crystal & space group & theory & computed band gap [eV] \\
\hline
K2BeSnSe4 & I-4 & r²SCAN+rVV10 & 2.17 \\